DFT results

We ran PBEsol on Ag$_{2}$CaSe$_{2}$ in #164 and found that its hole effective mass (harmonic mean over directions) is 0.197 m_0, its polycrystalline shear modulus in the Voigt-Reuss-Hill approximation is 24.24 GPa, its E$_{Hill}$ is 64.20 GPa, its elastic modulus C$_{11}$ is 96.37 GPa and its elastic modulus C$_{12}$ is 48.04 GPa.
When SnMgS$_{3}$ in #148 is calculated with r2SCAN+SOC, the hole effective mass (harmonic mean over directions) is 0.815 m_0.
We ran PBEsol on BaVSbO6 in P312 and found that its hole effective mass (harmonic mean over directions) is 1.887 m_0, its polycrystalline shear modulus in the Voigt-Reuss-Hill approximation is 35.64 GPa, its E$_{Hill}$ is 94.97 GPa, its elastic modulus C$_{11}$ is 200.2 GPa and its elastic modulus C$_{12}$ is 112.1 GPa.
When Ca2SnPb3Te6 in C2 is calculated with LDA, the hole effective mass (harmonic mean over directions) is 0.110 m_0 and the formation energy referenced to the Immm phases of CaPb$_{2}$Te$_{3}$ and CaSn$_{2}$Te$_{3}$ is 0.238 meV atom⁻¹.
When Ga2SeSTe in Cc is calculated with WC (remark: doubtful), the hole effective mass (harmonic mean over directions) is 0.475 m_0.
When CdSbO2F in P21/m is calculated with r2SCAN, the hole effective mass (harmonic mean over directions) is 0.864 m_0.
When Al$_{2}$GaSbP$_{2}$ in #8 is calculated with HSE06 (remark: doubtful), the hole effective mass (harmonic mean over directions) is 0.391 m_0.
When Ag$_{6}$As$_{2}$O$_{6}$SeS in #146 is calculated with LDA, the hole effective mass (harmonic mean over directions) is 0.767 m_0.
We ran PBEsol on SnY$_{2}$S$_{4}$ in #12 and found that its hole effective mass (harmonic mean over directions) is 0.651 m_0, its polycrystalline shear modulus in the Voigt-Reuss-Hill approximation is 24.71 GPa, its E$_{Hill}$ is 63.90 GPa, its Poisson's ratio ν$_{H}$ in the Hill approximation is 0.293 and its polycrystalline P-wave velocity is 4.638 km s⁻¹.
We ran MVS on BiInK$_{2}$I$_{6}$ in #146 and found that its hole effective mass (harmonic mean over directions) is 0.267 m_0.
When ZrCdCu$_{2}$S$_{2}$Se$_{2}$ in #42 is calculated with r2SCAN (remark: doubtful), the hole effective mass (harmonic mean over directions) is 1.114 m_0.
When HgIn2SnI4 in C2/m is calculated with HSE06 (remark: doubtful), the hole effective mass (harmonic mean over directions) is 0.388 m_0.
We ran BEEF-vdW on IrSbTe in #29 (remark: doubtful) and found that its hole effective mass (harmonic mean over directions) is 0.294 m_0.
We ran r2SCAN on LuAlNb2O8 in Cm (remark: doubtful) and found that its hole effective mass (harmonic mean over directions) is 5.058 m_0.
When HfSc$_{2}$PbO$_{6}$ in #146 is calculated with r2SCAN, the hole effective mass (harmonic mean over directions) is 6.681 m_0.
When PbTl2Se2O8 in R-3m is calculated with TM, the hole effective mass (harmonic mean over directions) is 2.821 m_0.
We ran r2SCAN on ZrMg$_{2}$O$_{4}$ in #55 and found that its hole effective mass (harmonic mean over directions) is 0.940 m_0.
When GaInAs$_{2}$O$_{8}$ in #2 is calculated with PBEsol, the hole effective mass (harmonic mean over directions) is 1.490 m_0, the polycrystalline shear modulus in the Voigt-Reuss-Hill approximation is 104.0 GPa, the E$_{Hill}$ is 264.4 GPa, the Poisson's ratio ν$_{H}$ in the Hill approximation is 0.272 and the polycrystalline P-wave velocity is 7.286 km s⁻¹.
When BaY2O4 in Fd-3m is calculated with r2SCAN+D3(BJ)-ATM, the hole effective mass (harmonic mean over directions) is 1.424 m_0.
When CuYSrS$_{3}$ in #63 is calculated with PBEsol, the hole effective mass (harmonic mean over directions) is 0.575 m_0.
When MgZn2Se3 in Cmc21 is calculated with r2SCAN+D3(BJ), the hole effective mass (harmonic mean over directions) is 0.410 m_0.
When Rb6ICl5 in P-62m is calculated with r2SCAN (remark: doubtful), the hole effective mass (harmonic mean over directions) is 3.682 m_0.
When B$_{2}$Se$_{2}$ClF in #38 is calculated with LDA, the hole effective mass (harmonic mean over directions) is 0.689 m_0 and the formation energy referenced to the Amm2 phases of BSeF and BSeCl is 1.245 meV atom⁻¹.
We ran PBEsol on Cu$_{2}$Na$_{4}$RbCsS$_{4}$ in #65 and found that its hole effective mass (harmonic mean over directions) is 1.605 m_0 and its highest Γ-point phonon frequency of the simulation cell is 434.1 cm-1.
When PdYLiGe in #216 is calculated with PBEsol, the hole effective mass (harmonic mean over directions) is 0.250 m_0, the polycrystalline shear modulus in the Voigt-Reuss-Hill approximation is 42.87 GPa, the E$_{Hill}$ is 112.2 GPa, the elastic modulus C$_{11}$ is 135.1 GPa and the elastic modulus C$_{12}$ is 78.49 GPa.
We ran r2SCAN on ZnNa$_{2}$GeTe$_{4}$ in #82 and found that its hole effective mass (harmonic mean over directions) is 0.434 m_0.
We ran r2SCAN on Al$_{4}$Si$_{4}$As$_{3}$P in #8 and found that its hole effective mass (harmonic mean over directions) is 0.261 m_0, its highest Γ-point phonon frequency of the simulation cell is 480.5 cm-1 and its formation energy referenced to the P3m1 phases of AlSiP and AlSiAs is 0.571 meV atom⁻¹.
We ran r2SCAN+D3(BJ) on RbZnBiF6 in P312 (remark: doubtful) and found that its hole effective mass (harmonic mean over directions) is 8.483 m_0.
We ran PBEsol on GaSc$_{3}$Ca$_{2}$Te$_{8}$ in #6 and found that its hole effective mass (harmonic mean over directions) is 0.446 m_0.
When InYS$_{3}$ in #36 is calculated with rVV10, the hole effective mass (harmonic mean over directions) is 0.553 m_0, the polycrystalline shear modulus in the Voigt-Reuss-Hill approximation is 15.30 GPa, the E$_{Hill}$ is 40.41 GPa and the Poisson's ratio ν$_{H}$ in the Hill approximation is 0.320.
We ran r2SCAN+rVV10 on Ga2Al3P3As2 in R3m and found that its hole effective mass (harmonic mean over directions) is 0.271 m_0.
We ran PBEsol+D3 on Mg$_{4}$Hg$_{2}$S$_{3}$Se$_{3}$ in #156 and found that its hole effective mass (harmonic mean over directions) is 0.301 m_0.